First-principles data

Bi$_5$PS$_6$ (space group C2/m), (20-1) facet; DFT (r2SCAN); valence band maximum below the vacuum level 4.82 eV
Y$_6$GeS$_4$ (space group Cmcm), (001) facet; r2SCAN+rVV10; surface energy γ 1.25 J/m²
LaC$_2$IO$_6$ (space group C2/c); evGW0 from r2SCAN; lowest direct quasiparticle bandgap at the evGW₀ level 6.24 eV
Y$_2$Co$_2$Ga (space group Immm); DFT (r2SCAN); bulk modulus B$_0$ 89 GPa
GdHBrF (space group R-3m); r2SCAN+rVV10; ΔH$_f$ -2.44 eV per atom
MnSc$_7$W$_{12}$O$_{48}$ (space group P1); PBE0; volume per atom 18.4 Å³/atom
Cd$_2$UO$_5$ (space group C2/c); DFT (r2SCAN); magnetic moment 0.00 μB/atom
Sc$_2$MgHg (space group Fm-3m); DFT (r2SCAN) (remark: the magnetic order is undecided); largest local moment 0.19 μ_B; magnetic polarization J 0.00 T; magnitude of the spin polarization at the Fermi level 0.00 %; energy of the lowest non-ferromagnetic order relative to the ferromagnetic state -2 meV per magnetic atom
Co13Au2 (space group P-1); DFT (r2SCAN); shear modulus of elasticity 69 GPa; modulus of elasticity 185 GPa
Zr3Si (space group P42/n), (211) surface; DFT (PBEsol); electron work function 4.03 eV
PrRuSi (space group P4/nmm), (001) surface; DFT (r2SCAN); surface energy γ 0.52 J/m²
Zr$_3$Ti$_2$Ga$_3$ (space group P6$_3$/mcm), (21-30) facet; r2SCAN+rVV10; electron work function 4.12 eV